First-principles data

According to r2SCAN+rVV10, the (100) surface of MnAl3 in P42/mnm (9.3 Å film) has a calculated energy band gap of 0.0 eV. Experiment gives bulk MnAl3 (phase not stated) a band gap of 0 eV (metallic, no gap).
At the LDA level, TlInSe in C2/m, no. 12 shows a calculated energy band gap of 0.0 eV.
At the PET-OMat-S (machine-learned potential) level, Pb4CdSeSTe3 in Cm shows a formation energy per atom of -0.4 eV/atom.
At the r²SCAN level, the (100) surface of CsKS in P4/nmm (15.1 Å film) shows a valence band maximum below the vacuum level of 3.0 eV.
According to PBEsol, the (110) surface plane of Y8IrZn2 in C2/m, no. 12 (14.5 Å thick layer) has a density of states within about 0.2 eV of the Fermi energy of 1.021 states/eV per atom.
At the r²SCAN level, Y2NiZnO6 in R-3 (remark: doubtful) shows a hole effective mass (harmonic mean over directions) of 1.943 m₀.
According to r2SCAN+SOC, a neutral Mg vacancy (next to 3 Ag, 1 Ga and 10 Mg) in Mg6Ag2Ga in P-3m1 (36-atom cell) has a density of states within about 0.4 eV of the Fermi energy of 0.289 states/eV per atom.
At the HSE06 level, the (100) surface plane of V3Ru5 in Pbam, no. 55 (13.0 Å thick layer) (remark: doubtful: it includes the strain energy of another functional's geometry) shows a γ_surf of 3.4 J/m².
According to SevenNet-l3i5 (machine-learned potential), Sr5CaNi3Si9 in Amm2, no. 38 has a formation energy per atom of -0.5 eV/atom.
According to GW (G0W0 from r2SCAN), Au substituting for Ge (site 2 of 3) in CaGeO3 wollastonite (sublattice concentration 1/6) (remark: doubtful) has a calculated largest Eg near the Fermi energy of 2.141 eV.
At the SG4 level, the (10-10) surface plane of MgPb2Se3 in P-3m1, no. 164 (3.6 Å thick layer) shows a CBM depth below vacuum of 3.7 eV.
According to r²SCAN, the (100) surface of ThFe2Si2 in I4/mmm (6.0 Å film) has a calculated energy band gap of 0.0 eV.